Computed values

Compound	Symmetry	System	Method	Remark	Isotropic hyperfine coupling constant of ¹⁰⁷Ag [MHz]	¹⁰⁷Ag dipolar hyperfine coupling T (A∥ = a_iso + 2T) [MHz]
monoclinic ZrO2	P2_1/c	Ag-for-Zr substitution, charge +2, spin 1/2, about C1 symmetry, nucleus: Ag with 6 O at 1.96 to 2.10 Å, part of the defect, 2.87 Å from the atom with the most spin	r2SCAN on HSE06 geometries	transition-metal guests' couplings missed their lab check; a lower, rearranged state exists	2.65	-0.20
wurtzite ZnO	P63mc	Ag on Zn's site next to Al on Zn's site, charge +1, spin 1/2, about C1 symmetry, nucleus: Ag with 4 O at 2.10 to 2.40 Å, part of the defect and with the most spin	DD-PBE0 on HSE06 geometries	transition-metal guests' couplings missed their lab check; the orbital term is left out, and may be large	106	27.2
GaN	-	Ag in an interstitial position, charge +2, spin 1/2, about Cs symmetry, nucleus: Ag with 5 N at 2.07 to 2.45 Å and 5 Ga at 2.35 to 2.57 Å, part of the defect, 2.07 Å from the atom with the most spin	PBEsol on HSE06 geometries	transition-metal guests' couplings missed their lab check; the orbital term is left out, and may be large	-25.0	-13.3